LAK on r²SCAN geometries predicts that an O atom (of a hydroxyl; neighbours Zn at 1.98 Å (which has 4 O), In at 2.31 Å (5 O), In at 2.49 Å (5 O); H at 0.978 Å; 0.98 Å from the defect) at interstitial H (charge -1; as a hydroxyl; nearest metals Zn at 2.4 Å, In at 2.5 Å, Zn at 2.7 Å, In at 2.9 Å and In at 3.0 Å) in amorphous In-Ga-Zn-O (In:Ga:Zn = 2:1:2) (remark: such values missed their lab check; a learned potential made the glass; it may ionize in a larger cell; metals trap two of the electrons, and in HSE06 such forms are almost never as stable as charge +1) has a quadrupole coupling C_Q of ¹⁷O of -5.54 MHz and a field-gradient asymmetry η of 0.18.